DFT results

r2SCAN gives Hf2CuAl3 (R-3m, No. 166) a Hf atomic magnetic moment μ(Hf) of 0.18 μB.
r2SCAN gives Sr3TiRuO7 (I4mm, No. 107) a Ru atomic magnetic moment μ(Ru) of 1.10 μB.
r2SCAN gives Co2IrPd (P4/mmm, No. 123) a Co atomic magnetic moment μ(Co) of 2.22 μB, an Ir atomic magnetic moment μ(Ir) of 0.83 μB and a Pd atomic magnetic moment μ(Pd) of 0.37 μB.
r2SCAN predicts that YScNi10 (Pmmm, No. 47) has an Y atomic magnetic moment μ(Y) of -0.07 μB and a Sc atomic magnetic moment μ(Sc) of -0.12 μB.
r2SCAN+rVV10 predicts that K2IrBr2Cl4 (I4/mmm) has an Ir atomic magnetic moment μ(Ir) of 0.51 μB, a Br atomic magnetic moment μ(Br) of 0.05 μB and a Cl atomic magnetic moment μ(Cl) of 0.05 μB.
r2SCAN+rVV10 predicts that C12H36Cl2P4W (I-42m, No. 121) has a W atomic magnetic moment μ(W) of 1.03 μB and a Cl atomic magnetic moment μ(Cl) of 0.08 μB.
r2SCAN+rVV10 predicts that CsZn2NpCl8 (R-3, No. 148) has a Np atomic magnetic moment μ(Np) of 3.70 μB.
r2SCAN predicts that RbNaCu2F6 (P4/mmm) has a Cu atomic magnetic moment μ(Cu) of 0.77 μB.
r2SCAN gives Gd2Ni2Cu (Immm, No. 71) a Gd atomic magnetic moment μ(Gd) of 7.14 μB and a Ni atomic magnetic moment μ(Ni) of -0.11 μB.
r2SCAN predicts that UGeH (Cmcm, No. 63) has a U atomic magnetic moment μ(U) of 2.12 μB and a H atomic magnetic moment μ(H) of 0.04 μB.
r2SCAN predicts that Sc12In3Sn (P4/mmm, No. 123) has a Sn atomic magnetic moment μ(Sn) of -0.08 μB.
r2SCAN predicts that ScMnRh2 (Fm-3m, No. 225) has a Sc atomic magnetic moment μ(Sc) of -0.14 μB, a Mn atomic magnetic moment μ(Mn) of 3.96 μB and a Rh atomic magnetic moment μ(Rh) of 0.42 μB.